MACE-MPA-0 (machine-learned potential) gives tetragonal SrRuNiSi2 (No. 119) an elastic constant C44 of 62.98 GPa, a Poisson's ratio (Hill average) of 0.207, a longitudinal speed of sound in a polycrystal of 4.905 km/s, a transverse speed of sound in a polycrystal of 2.981 km/s and an elastic Debye temperature of 376.3 K.
PET-OMat-S (machine-learned potential) gives hexagonal SrPd2In (No. 194) an elastic constant C44 of 17.63 GPa, a Poisson's ratio (Hill average) of 0.272, a longitudinal speed of sound in a polycrystal of 3.217 km/s, a transverse speed of sound in a polycrystal of 1.801 km/s and an elastic Debye temperature of 206.4 K.
DFT-PBEsol gives trigonal K2Hg2AsSb (No. 156) an elastic constant C44 of 10.31 GPa, a Poisson's ratio (Hill average) of 0.238, a longitudinal speed of sound in a polycrystal of 2.808 km/s, a transverse speed of sound in a polycrystal of 1.645 km/s and an elastic Debye temperature of 171.7 K.
PET-OMat-S (machine-learned potential) gives tetragonal CaCoMnGe2 (No. 119) an elastic constant C44 of 49.59 GPa, a Poisson's ratio (Hill average) of 0.279, a longitudinal speed of sound in a polycrystal of 5.007 km/s, a transverse speed of sound in a polycrystal of 2.774 km/s and an elastic Debye temperature of 357.4 K.
SevenNet-l3i5 (machine-learned potential) predicts that trigonal BaAl2Ti2O8 (No. 147) has an elastic constant C44 of 22.44 GPa, a Poisson's ratio (Hill average) of 0.322, a longitudinal speed of sound in a polycrystal of 5.718 km/s, a transverse speed of sound in a polycrystal of 2.933 km/s and an elastic Debye temperature of 381.0 K.
hybrid DFT (HSE06) predicts that tetragonal K5AuO2Te (No. 123) has an elastic constant C44 of 8.01 GPa, a Poisson's ratio (Hill average) of 0.295, a longitudinal speed of sound in a polycrystal of 3.397 km/s, a transverse speed of sound in a polycrystal of 1.833 km/s and an elastic Debye temperature of 195.9 K.
DFT-PBEsol predicts that tetragonal AgHg2AlSe4 (No. 121) has an elastic constant C44 of 22.64 GPa, a Poisson's ratio (Hill average) of 0.369, a longitudinal speed of sound in a polycrystal of 3.399 km/s, a transverse speed of sound in a polycrystal of 1.550 km/s and an elastic Debye temperature of 174.7 K.
PET-OMat-S (machine-learned potential) predicts that tetragonal Ag4Si (No. 114) has an elastic constant C44 of 39.63 GPa, a Poisson's ratio (Hill average) of 0.312, a longitudinal speed of sound in a polycrystal of 3.598 km/s, a transverse speed of sound in a polycrystal of 1.882 km/s and an elastic Debye temperature of 239.9 K.
MACE-MPA-0 (machine-learned potential) predicts that tetragonal V4CrMn (No. 123) has an elastic constant C44 of 80.36 GPa, a Poisson's ratio (Hill average) of 0.326, a longitudinal speed of sound in a polycrystal of 7.119 km/s, a transverse speed of sound in a polycrystal of 3.617 km/s and an elastic Debye temperature of 519.5 K.
MACE-MPA-0 (machine-learned potential) gives rhombohedral ZnSnSbBi (No. 160) an elastic constant C44 of 6.81 GPa, a Poisson's ratio (Hill average) of 0.398, a longitudinal speed of sound in a polycrystal of 2.744 km/s, a transverse speed of sound in a polycrystal of 1.131 km/s and an elastic Debye temperature of 118.0 K.
PET-MAD-S 1.6 (machine-learned potential) gives tetragonal V5Ga2Si (No. 140) an elastic constant C44 of 88.46 GPa and a Poisson's ratio (Hill average) of 0.254.
PET-MAD-S 1.6 (machine-learned potential) predicts that trigonal RaCd2As2 (No. 164) has an elastic constant C44 of 7.86 GPa, a Poisson's ratio (Hill average) of 0.355, a longitudinal speed of sound in a polycrystal of 3.058 km/s, a transverse speed of sound in a polycrystal of 1.450 km/s and an elastic Debye temperature of 157.8 K.